Simulation summary

| Compound | Symmetry | System | Functional | Remark | Formation energy [eV] |
|---|---|---|---|---|---|
| Ba<sub>2</sub>YZrO<sub>6</sub> | No. 12 | neutral O vacancy (V<sub>O</sub>) (4-fold site), 30-atom host supercell, chemical potentials taken from the elemental phases | r2SCAN meta-GGA | - | -0.32 |
| ZrTi<sub>2</sub>SnSe<sub>8</sub> | - | neutral Se vacancy (V<sub>Se</sub>) (next to 1 Sn and 2 Ti) in a sheet, 24-atom host supercell, chemical potentials taken from the elemental phases | HSE06 hybrid DFT | doubtful: it includes the strain energy of another functional's geometry | 0.91 |